Calculated properties

(110)-oriented thallium lead triiodide surface in #63, 17.5 Å slab
functional: MACE-MPA-0 (machine-learned potential)
surface energy: 0.11 J/m2

(001)-oriented B1 scandium(III) nitride surface, 18.1 Å slab
functional: GGA-PBE
surface energy: 1.17 J/m2

(11-20)-oriented Si2CGe surface in #160, 6.6 Å slab
functional: PET-OMAD-S (machine-learned potential)
remark: doubtful: the cell, or its vacuum, may be too small for this result
surface energy: 0.74 J/m2

indium gallium aluminum arsenide InGaAlAs3 in #156, (11-20) surface, 10.3 Å slab
functional: GGA-PBEsol
surface energy: 0.64 J/m2

monteponite (cadmium monoxide), (110) surface, 10.0 Å slab
functional: PBE+D3
surface energy: 1.47 J/m2
experiment: CdO (Fm-3m): mean surface energy 0.5 J/m² (rough surface enthalpy from heat of dissolution of powder, heat of solution calorimetry)

Zr-Ta-Ga compound ZrTa2Ga9 in #12, (100) surface, 20.7 Å slab
functional: LDA
remark: doubtful: it includes the strain energy of another functional's geometry
surface energy: 1.57 J/m2

(11-20)-oriented copper chromium disulfide surface in #160, 5.2 Å slab
functional: GGA-PBEsol
surface energy: 0.78 J/m2

(0001)-oriented phenacite-type trigermanium tetranitride surface, 7.7 Å slab
functional: LDA
remark: doubtful: it includes the strain energy of another functional's geometry
surface energy: 2.40 J/m2

(101)-oriented iron hemiboride surface in #140, 4.7 Å slab
functional: LDA
surface energy: 3.52 J/m2

Fe3Ni2 in Immm, (001) surface, 6.6 Å film
functional: MEAM (force field)
surface energy: 2.20 J/m2

CaCo2As2 in I4/mmm, (101) surface, 11.0 Å film
functional: GGA-PBEsol
surface energy: 1.22 J/m2

beta1-NiZn in P4/mmm, (110) surface, 7.5 Å film
functional: SevenNet-0 (machine-learned potential)
surface energy: 1.41 J/m2

AlPO4 in I-4, (100) surface, 7.6 Å film
functional: PET-OMAD-S (machine-learned potential)
surface energy: 1.08 J/m2

(10-11)-oriented rhombohedral elemental bismuth surface, 18.9 Å slab
functional: BLYP
remark: doubtful: it includes the strain energy of another functional's geometry
surface energy: 0.06 J/m2
experiment: Bi (phase not stated): mean surface energy 0.55 J/m² (523 K, approximate value)

(10-10)-oriented delta′-niobium(III) nitride surface, 10.3 Å slab
functional: WC
remark: doubtful: it includes the strain energy of another functional's geometry
surface energy: 2.57 J/m2

(110)-oriented L10 NiPd surface, 7.5 Å slab
functional: PET-OMat-S (machine-learned potential)
surface energy: 1.77 J/m2

Ta-V-Ru compound TaVRu2 in #123, (110) surface, 4.1 Å slab
functional: r²SCAN
surface energy: 2.75 J/m2

Zn2SnO4 in Pbam, (010) surface, 9.7 Å film
functional: rigid-ion Morse (force field)
surface energy: 0.93 J/m2

magnesium zinc silicide Mg2ZnSi2 in #13, (001) surface, 10.0 Å slab
functional: GGA-PBE
remark: doubtful: it includes the strain energy of another functional's geometry
surface energy: 0.77 J/m2

(10-10)-oriented wurtzite aluminium antimonide surface, 3.8 Å slab
functional: PET-OMAD-S (machine-learned potential)
surface energy: 0.51 J/m2

calcium zinc antimonide CaZn2Sb2 in #164, (10-11) surface, 13.8 Å slab
functional: SevenNet-0 (machine-learned potential)
surface energy: 0.28 J/m2

(11-20)-oriented ZrSiC2 surface in #160, 4.9 Å slab
functional: r²SCAN
surface energy: 1.70 J/m2

(11-20)-oriented anti-CdI2-type dititanium monoxide surface, 7.4 Å slab
functional: SevenNet-l3i5 (machine-learned potential)
surface energy: 1.40 J/m2

(11-20)-oriented ordered ZnS0.75Se0.25 surface in #156, 5.7 Å slab
functional: PET-OMAD-S (machine-learned potential)
surface energy: 0.44 J/m2

Ru2GaP in P21, (100) surface, 4.8 Å film
functional: GGA-PBE
surface energy: 1.33 J/m2

(11-20)-oriented Cd2AsCl surface in #156, 6.8 Å slab
functional: PET-MAD-S 1.6 (machine-learned potential)
surface energy: 0.26 J/m2

(11-20)-oriented SrGaSiH surface in #156, 8.4 Å slab
functional: GGA-PBE
surface energy: 0.78 J/m2

(11-20)-oriented WSiC2 surface in #156, 4.7 Å slab
functional: PET-OMat-S (machine-learned potential)
surface energy: 1.88 J/m2

Nb-W compound Nb2W5 in #12, (001) surface, 15.7 Å slab
functional: GGA-PBE
remark: doubtful: it includes the strain energy of another functional's geometry
surface energy: 3.54 J/m2

Pt-Cu-Al compound Pt2CuAl6 in #164, (10-10) surface, 10.8 Å slab
functional: GGA-PBE
surface energy: 1.51 J/m2

(110)-oriented tungsten digermanide surface in #139, 11.7 Å slab
functional: PET-OMAD-S (machine-learned potential)
surface energy: 1.66 J/m2

rock-salt HfN in Fm-3m, (001) surface, 6.7 Å film
functional: GGA-PBEsol
surface energy: 1.71 J/m2